{"formula": "cyclo[CCHCHCHCH]/IrSi(011), Si-terminated (axes b < a < c)", "xc": "rev-vdW-DF2", "remark": "this method missed its lab check", "energy of formation from CH₄(g) and H₂(g) [eV]": 5.56}
{"formula": "rutile-type O₂Os", "experimental value": "a = 4.51, c = 3.19 Å (tetragonal)", "xc": "r²SCAN", "unit cell dimension a [Å]": 4.467, "lattice parameter c [Å]": 3.192}
{"formula": "freestanding (001)-oriented tetragonal ZrO₂ (P42/nmc) thin film with a thickness of 6 cation layers", "case": "1 oxygen per 26 Å² of each face exchanged for 2 chlorine apiece, indices for lattice parameters 3.6, 3.6 and 5.2 Å", "xc": "one-shot HSE06 on r²SCAN+rVV10 orbitals and geometries", "remark": "not checked against measurements; it may have no barrier to the lower form; only metastable", "surface energy (mean of both faces, relative to the crystal and free HCl and H2O at 0 K) [J m⁻²]": 1.18, "energy with respect to the bulk monoclinic (P21/c) phase and isolated HCl and H₂O molecules at 0 K [meV per cation]": 412.8, "E_sub per substitution of 2 Cl for one O on the pristine slab, using HCl and producing H₂O (negative when energetically favoured) [eV]": -0.150, "ionization potential change ΔI compared with the bare slab (bulk valence band top to vacuum level, both faces averaged) [eV]": 1.31}
{"formula": "aqueous Si-N bond scission in Si(NHSiH₃)₂(OH)-NHSiH₃ (a cluster representing silicon nitride) by H₃PO₄ in the presence of H₃O⁺", "case": "3 further explicit waters, etchant at 1 mol/L, its parts already together, a second alternative to the lowest path found, associative path", "xc": "ωB97M-V/C-PCM//B3LYP-D4", "remark": "this method missed its lab check; ωB97M-V's Si-N barriers are far below those from measured etch rates", "Gibbs free energy of activation ΔG‡ at 25 °C for the greatest climb from the reactants or any previously reached minimum [kJ mol⁻¹]": 41.1}
{"formula": "bare RuAl(110)", "case": "C atom (bonded to 3 H and N; one of 6 alike) of intact adsorbed Al(NMe2)3, coverage 1.00 per nm²", "xc": "r²SCAN on r²SCAN+rVV10 geometries", "C Bader charge (ground state) [e]": 0.31, "C Bader charge (core-hole state, incl. hole charge) [e]": -0.79, "core-hole-induced increase in the adsorbate's Bader electron count (overestimates CT)": 0.54, "peak-to-peak variation of the initial-state carbon 1s shift among like atoms [eV]": 0.20}
{"formula": "hcp Ru(0001) / Y-terminated C15 Al2Y(111) junction", "case": "ordered bottom → top, 4:1 lateral supercell, strained ≤1.3%, close-packed directions in parallel", "xc": "r²SCAN + Landauer transport", "remark": "this method missed its lab check on sharp joins of pure metals; an idealized interface", "RA product [fΩ m²]": 2.59, "⟨R⟩ for electrons impinging from the bottom Ru lead [%]": 85.3, "average electron reflection probability on incidence from the upper Al₂Y [%]": 40.7, "area-normalized Landauer conductance [×10¹⁵ S/m²]": 0.2427}
{"formula": "gaseous GaC12H27O3 in the saturated vapor over solid Ga2(OtBu)6", "case": "molecular crystal, space group P-1, 1 formula unit per primitive cell, hypothetical packing copied from the In analogue, an ordered model of a disordered crystal", "xc": "r²SCAN-D4//rev-vdW-DF2", "remark": "the same calculation in rev-vdW-DF2 missed its lab check on differences between like compounds; melting and decomposition are ignored; this method overstates metal-organics' vapor pressures, on average over tenfold", "molar fraction at a saturation vapour pressure of 1 Torr": 7.5e-07}
{"formula": "InGaZnO₄ (amorphous)", "case": "Zn atom (with a share of the trapped electrons; neighbours O at 1.96, 1.99 and 2.11 Å; nearest metal Ga at 2.46 Å; 3.58 Å from the defect) at interstitial H (charge -1; as a hydroxyl; nearest metals In at 2.6 Å, Zn at 2.6 Å, Ga at 2.7 Å, In at 2.7 Å and In at 2.7 Å)", "xc": "r²SCAN", "remark": "not checked against measurements; a learned potential made the glass; metals trap two of the electrons, and in HSE06 such forms are almost never as stable as charge +1; without the cell's charged background, about 0.2 eV higher per unit of positive charge; with the core hole its sign may differ", "ΔEB(Zn 1s, initial state) with respect to the pristine-film Zn average [eV]": 0.74, "ΔEB(Zn 1s, initial state) with respect to the same site in the defect-free cell [eV]": 0.43}
{"formula": "bare Ru(0001) slab", "case": "reaction Ru(PhEt)(Et-chd) → Ru(PhEt)* + Et-chd* (Ru(PhEt)(Et-chd) = (1-ethyl-1,4-cyclohexadiene)(ethylbenzene)ruthenium) at a full inhibitor layer of (dimethylamino)trimethylsilane (bound by SiMe3(NMe2) → SiC5H14N* + ½ H2; 1.9 per nm²), less one molecule per cell,, supercell area 1.57 nm², p_gas = 10 Pa", "xc": "transition-state theory on optB88-vdW//r²SCAN+rVV10", "remark": "not checked against measurements; a by-product's leaving isn't counted; from a constrained structure, not a true saddle; the inhibitors move aside, over an unknown barrier; the product can fall back, so it assumes a further step that takes 1 s; with estimated vibrations", "log10 of the site-normalized net reaction rate in s⁻¹ at 150 °C, with competing channels neglected": 4.1, "log10 of the site-normalized net reaction rate in s⁻¹ at 250 °C, with competing channels neglected": 2.9, "log10 of the site-normalized net reaction rate in s⁻¹ at 350 °C, with competing channels neglected": 0.2}
{"formula": "H-covered Ge(001)-2×1, with one C atom as the first atom's partner in its dimer", "case": "reaction H* + H* → H2(g) (recombinative desorption) at neighbouring atoms of two dimers in one row (Ge-H and Ge-H), 2.56 nm² cell", "xc": "r²SCAN+rVV10", "TS distance between the two H atoms that become bonded [Å]": 0.92, "TS bond length of the shorter of the two Ge–H bonds that are cleaved [Å]": 1.96, "TS bond length of the longer of the two Ge–H bonds that are cleaved [Å]": 1.97, "lower limit of the transition-state imaginary frequency [cm-1]": 128}
{"formula": "2H-WS2 (P63/mmc) with V on 2% of the W sites (3.7×10²⁰ cm⁻³)", "case": "bulk layered crystal, periodic array of neutral dopants, at the undoped r2SCAN+rVV10 lattice, no spin-orbit coupling", "xc": "TASK on r²SCAN+rVV10 geometries", "remark": "not checked against measurements", "band velocity at EF normalised to the undoped value after correction for band folding by the dopant array": 0.98, "retained spectral weight (unfolded band, Fermi surface) [%]": 84, "fraction of the band's weight on vanadium at the Fermi surface [%]": 8.6, "projected weight of the undoped band on the atom to be replaced, at the Fermi surface [%]": 1.3}
{"formula": "elementary step SiHF₃* + * → SiF₃* + H* on C54-TiSi₂(111) with Si termination", "xc": "RPBE//rev-vdW-DF2", "remark": "DFT didn't follow the whole path", "Ea,app (from the gas-phase reactant) [eV]": 0.66}
{"formula": "zinc-blende AsGa", "case": "Ag in an interstitial position", "xc": "r²SCAN", "Q_Bader(Ag), q = +1 [e]": 0.19}
{"formula": "Ag₂Na", "sg": "#227", "case": "geometry optimized at the r²SCAN level", "xc": "PBEsol + Boltzmann transport with a constant relaxation time", "remark": "the same calculation in r2SCAN missed its lab check on Hall coefficients for a constant mean free path", "ordinary low-field Hall coefficient RH at 295 K (negative for electrons) [×10⁻¹⁰ m³/C]": -1.23}
{"formula": "a-SiO₂ with an OH site density of 4.1 sites/nm²", "case": "reaction O-H* + Hf(OiPr)4 → O-Hf(OiPr)3* + iPrOH (Hf(OiPr)4 = tetraisopropoxohafnium) at a full inhibitor layer of bis(dimethylamino)dimethylsilane (bound by SiMe2(NMe2)2 + H* → SiC4H12N* + C2H7N; 2.1 per nm²), simulation cell cross-section 1.45 nm²", "xc": "rev-vdW-DF2//r²SCAN+rVV10", "remark": "not checked against measurements; one patch of a glass that a learned potential made; the slab has a lower form", "reaction energy before product desorption, relative to the separated reactants [eV]": -0.54}
{"formula": "amorphous oxide with a metal composition of In:Ga:Zn = 1:2:1", "case": "O atom (bonded to 1 In and 2 Zn; 2.78 Å from the defect) at an O vacancy (charge 0; the missing O was bonded to 1 Ga and 3 Zn; nearest metals Zn at 1.5 Å, Zn at 1.6 Å, Zn at 1.6 Å, Ga at 2.7 Å and In at 3.5 Å)", "xc": "r²SCAN", "remark": "such values missed their lab check; a learned potential made the glass", "electric quadrupole coupling constant C_Q of the O-17 nucleus [MHz]": 4.86, "EFG asymmetry parameter η": 0.38}
{"formula": "potassium–scandium neutral-atom pair in isolation", "case": "lowest potential curve found, separated-atom asymptote set to zero", "xc": "scalar-relativistic ωB97M-V", "remark": "not checked against measurements", "interaction energy ΔE_int at 0.5 Å [eV]": 878.5, "interaction energy ΔE_int at 0.6 Å [eV]": 532.0, "interaction energy ΔE_int at 0.7 Å [eV]": 333.3, "interaction energy ΔE_int at 0.8 Å [eV]": 206.2, "interaction energy ΔE_int at 0.9 Å [eV]": 130.7, "interaction energy ΔE_int at 1 Å [eV]": 89.15}
{"formula": "a-SiOCN containing 11 at.% H (Si₄₀O₄₀N₁₈C₁₀H₁₄ cell)", "case": "reaction Si-N + HF → Si-F + H-N of one molecule with one Si-N bond, at one 1.73 Å bond picked for a low transition state, with the attacked Si bonded to 3 O and 1 N, and the leaving N to 1 H and 2 Si at angles of 116° and 116° to the bond, in the product", "xc": "r²SCAN+rVV10", "remark": "the glass is a bond-switching model", "Bader charge on the attacked Si atom [e]": 3.27, "Bader charge q(N) of the leaving atom [e]": -1.64, "atoms-in-molecules (AIM) net charge of the molecule's fluorine [e]": -0.86, "q_Bader(transferred H) [e]": 0.44}
{"formula": "Ti(CH₃)Cl* -> Ti(CH₃)* + Cl* on γ-TiAl(110) with Al termination", "xc": "harmonic transition-state theory on r²SCAN+rVV10//rev-vdW-DF2", "remark": "the same calculation in rev-vdW-DF2 missed its lab check on barriers; the energy of spin polarization is rev-vdW-DF2's; the slab's lower magnetic state isn't used", "base-10 logarithm of the forward reaction rate constant in s⁻¹ at 200 °C": 0.9, "base-10 logarithm of the forward reaction rate constant in s⁻¹ at 300 °C": 3.0, "base-10 logarithm of the forward reaction rate constant in s⁻¹ at 400 °C": 4.4, "log10(k_rev/s⁻¹) at 300 °C, per site at unit coverages": 12.0}
{"formula": "perovskite CaTiO3 with 3 Sn for Ti in 8 formula units", "case": "one quasi-random cell, stress-free, space group P1, pseudocubic axes a ≤ b ≤ c, single domain at 0 K and fixed strain", "xc": "r²SCAN+rVV10 with PBEsol's Born charges and ε∞", "remark": "this method missed its lab check; seems to include a switch that may be irreversible; the cell is polar, so this may be a frozen ferroelectric's response; r2SCAN+rVV10 overestimates undoped CaTiO3's permittivity", "εr along b between E = −1 and +1 MV/cm": 127, "field-induced polarization at 1 MV/cm along the b axis, for the stiffer field polarity [μC cm⁻²]": 7.57, "energy storage density at 1 MV/cm along b, in the stiffer direction [J/cm³]": 2.88, "change in polarization on applying 1 MV/cm along the softer of the ±b directions [μC cm⁻²]": 14.69, "energy storage density at 1 MV/cm along b, in the softer direction [J/cm³]": 4.20}
{"formula": "the gas-phase dissociative ionization e⁻ + ZrCp(OH)2 → Zr(OH)2 + Cp⁺ + 2 e⁻", "xc": "B2GP-PLYP-D3(BJ)//ωB97X-D3(BJ)", "remark": "not checked against measurements; a ground state's spin is unsure", "minimum energy thermochemically required for the reaction at 0 K [eV]": 12.94}
{"formula": "amorphous oxide with a metal composition of In:Ga:Zn = 2:1:1", "case": "Zn atom (neighbours O at 1.92, 1.93 and 1.96 Å; H at 1.64 Å; nearest metal Ga at 2.99 Å; 1.64 Å from the defect) at interstitial H (charge -1; as H on metal; nearest metals Zn at 1.6 Å, In at 1.8 Å, In at 3.2 Å, In at 3.4 Å and Ga at 3.5 Å)", "xc": "LAK ΔSCF on r²SCAN geometries", "remark": "not checked against measurements; a learned potential made the glass; usually not the lowest form at this charge; includes a lasting rearrangement of the glass; without the cell's charged background, about 0.2 eV higher per unit of positive charge", "Zn 2p core-level binding energy shift relative to the Zn average in the defect-free film [eV]": -0.39}
{"formula": "SiOC(CH₃)(CHC(CH₃)(O)) adsorbate on the Si-terminated PtSi(011) slab (bulk lattice constants b < a < c)", "xc": "rev-vdW-DF2", "net QTAIM charge on the adsorbate [e]": -0.77, "ΔΦ upon adsorption (1 adsorbate per 1.58 nm²) [eV]": -0.39, "wavenumber of the stiffest harmonic adsorbate mode [cm-1]": 3063}
{"formula": "layer of O adatoms on the (111) surface of Ni", "case": "cell cross-section 0.85 nm^2", "xc": "r²SCAN+rVV10//rev-vdW-DF2", "remark": "not checked against measurements; the surface itself rearranges", "E_f per adsorbate at 14.2 nm⁻² (average, referenced to O₂(g)) [eV]": -1.81}
{"formula": "gaseous InH2F", "case": "name: fluorodihydridoindium", "xc": "binary-encounter-Bethe (BEB) theory on Hartree-Fock orbitals with an ωB97M-V threshold", "remark": "not checked against measurements", "electron-impact TICS at 12 eV [Å²]": 0.0641, "electron-impact TICS at 15 eV [Å²]": 0.486, "electron-impact TICS at 20 eV [Å²]": 1.57, "electron-impact TICS at 30 eV [Å²]": 3.13, "electron-impact TICS at 50 eV [Å²]": 4.77, "electron-impact TICS at 70 eV [Å²]": 5.33}
{"formula": "dissociative electron capture by CdCl to give Cd + Cl⁻ in the gas phase", "xc": "CCSD(T)//ωB97X-D3(BJ)", "remark": "not checked against measurements", "minimum energy thermochemically required for the reaction at 0 K [eV]": -1.72}
{"formula": "boron–rhenium neutral-atom pair in isolation", "case": "head-on approach along the lowest potential curve found, at the stated c.m. energy", "xc": "scalar-relativistic PBE0", "remark": "not checked against measurements", "r_min(E = 1000 eV) [Å]": 0.4168, "r_min(E = 3000 eV) [Å]": 0.2723}
{"formula": "pristine monoclinic ZrO₂(1̄11)", "case": "reaction Zr(CH3COO)* + CH3COOH(g) → Zr(CH3COO)2* + H* (on O) at a top Zr atom (originally bonded to 6 O), 1.33 nm^2 surface supercell", "xc": "RPBE//r²SCAN+rVV10", "remark": "not checked against measurements; a state may be metastable", "energy of reaction for ligand uptake [eV]": -0.49}
{"formula": "gaseous MoBr2(CO)2", "case": "name: dibromodicarbonylmolybdenum", "xc": "B2GP-PLYP-D3(BJ)//ωB97X-D3(BJ)", "remark": "the singlet is spin-contaminated, so the true gap is probably about twice this", "S–T gap E_singlet − E_triplet (without ZPVE) [eV]": 0.17}
{"formula": "the gas-phase dissociative electron attachment e⁻ + LaH(OMe)2 → La(OMe)2⁻ + H", "xc": "B2GP-PLYP-D3(BJ)//ωB97X-D3(BJ)", "remark": "not checked against measurements", "minimum energy thermochemically required for the reaction at 0 K [eV]": 2.03}
{"formula": "Cs4Au7Sn2", "sg": "R-3m", "case": "r2SCAN structure", "xc": "HSE06 + Boltzmann transport with a constant mean free path", "remark": "not checked against measurements", "[ρ(B) − ρ(0)]/ρ(0) (orbital, B ⊥ J, mean of three axes, Bλ = 100 T nm) [%]": 1.5, "[ρ(B) − ρ(0)]/ρ(0) (orbital, B ⊥ J, mean of three axes, Bλ = 1000 T nm) [%]": 37, "longitudinal orbital magnetoresistance Δρ/ρ at Bℓ = 100 T nm, averaged over three axes [%]": 1.1, "longitudinal orbital magnetoresistance Δρ/ρ at Bℓ = 1000 T nm, averaged over three axes [%]": 32}
{"formula": "gas-phase dissociative electron attachment e⁻ + SiH(NHtBu)2 → SiH(NHtBu)⁻ + NHtBu", "xc": "ωB97M-V//ωB97X-D3(BJ)", "remark": "not checked against measurements", "minimum energy thermochemically required for the reaction at 0 K [eV]": 2.45}